DFT results

Boltzmann equation in r2SCAN, with Cd's mass set to 65 predicts that CuCdGaS<sub>3</sub> (Cm) (temperature: 300, mass of: Cd, mass: 65.0) has a share of κ<sub>lat</sub> due to interband phonon tunnelling at 300 K (r2SCAN, Boltzmann equation, mass substitution on one element) of 1.87 %, a relative weight of four-phonon processes in the scattering of heat-conducting phonons at 300 K after changing the mass of one atomic species (r2SCAN Boltzmann transport) of 18.0 %, a κ-weighted median phonon MFP at 300 K with mass substitution on one element (Boltzmann transport, r2SCAN meta-GGA) of 117.5 nm, a lattice thermal conductivity along the a axis at 300 K from the Boltzmann transport equation in r2SCAN with the atomic mass of one element changed of 6.15 W/m·K, a κ<sub>L</sub> along b at 300 K (r2SCAN, phonon BTE, modified mass for one element) of 7.70 W/m·K and a phonon thermal conductivity in the c direction at 300 K from the BTE with r2SCAN force constants and one element assigned a different mass of 5.99 W/m·K.